| Formula | Case | Method | Remark | Singlet–triplet electronic energy gap (E$_{S}$ − E$_{T}$) [eV] |
|---|---|---|---|---|
| gaseous Fe(C4H6)(CO)2 | name: (butadiene)dicarbonyliron | r²SCAN-D4//ωB97X-D3(BJ) | a ground state's spin is unsure | -0.09 |
| gaseous Nb(SH)2⁺ | triplet, cation of: bis(sulfanyl)niobium | ωB97M-V//ωB97X-D3(BJ) | the singlet is spin-contaminated, so the true gap is probably about twice this | 0.23 |
| gaseous ReF3 | name: rhenium trifluoride | B2GP-PLYP-D3(BJ)//ωB97X-D3(BJ) | the singlet is spin-contaminated, so the true gap is probably about twice this | 0.43 |
| gaseous WCl5(AsH3)⁻ | triplet, anion of: (arsine)pentachlorotungsten | PBE0-D3(BJ)//ωB97X-D3(BJ) | the singlet is spin-contaminated, so the true gap is probably about twice this | 0.31 |
| gaseous VS2⁻ | triplet, anion of: vanadium disulfide | r²SCAN-D4//ωB97X-D3(BJ) | the singlet is spin-contaminated, so the true gap is probably about twice this | 0.48 |
| gaseous Se(iPr)⁺ | triplet, cation of: isopropylselenium | ωB97M-V//ωB97X-D3(BJ) | the singlet is spin-contaminated, so the true gap is probably about twice this | 0.38 |
| gaseous Ru(N2) | name: (dinitrogen)ruthenium | PBE0-D3(BJ)//ωB97X-D3(BJ) | the singlet is spin-contaminated, so the true gap is probably about twice this | 0.33 |
| gaseous P(NH2) | name: amidophosphorus | ωB97M-V//ωB97X-D3(BJ) | the singlet is spin-contaminated, so the true gap may differ much; a ground state's spin is unsure | -0.10 |
| gaseous Nb(NH2)3 | name: triamidoniobium | r²SCAN-D4//ωB97X-D3(BJ) | the singlet is spin-contaminated, so the true gap may differ much | 0.19 |
| gaseous IrO2H2⁻ | triplet, anion of: dihydridodioxoiridium | B2GP-PLYP-D3(BJ)//ωB97X-D3(BJ) | a ground state's spin is unsure | -0.18 |
| gaseous TiF(NH3)⁻ | triplet, anion of: amminefluorotitanium | r²SCAN-D4//ωB97X-D3(BJ) | the singlet is spin-contaminated, so the true gap is probably about twice this | 0.41 |
| gaseous Te(OH)⁺ | triplet, cation of: hydroxotellurium | r²SCAN-D4//ωB97X-D3(BJ) | the singlet is spin-contaminated, so the true gap is probably about twice this | 0.29 |
| gaseous Ir(OMe) | name: methoxoiridium | ωB97M-V//ωB97X-D3(BJ) | the singlet is spin-contaminated, so the true gap is probably about twice this | 0.29 |
| gaseous TaF | name: tantalum monofluoride | PBE0-D3(BJ)//ωB97X-D3(BJ) | the singlet is spin-contaminated, so the true gap is probably about twice this | 0.29 |
| gaseous OsCl3⁺ | triplet, cation of: osmium trichloride | r²SCAN-D4//ωB97X-D3(BJ) | the singlet is spin-contaminated, so the true gap is probably about twice this | 0.26 |
| gaseous CuF(OH)⁺ | triplet, cation of: fluoro(hydroxo)copper | r²SCAN-D4//ωB97X-D3(BJ) | the singlet is spin-contaminated, so the true gap is probably about twice this; a ground state's spin is unsure | 0.11 |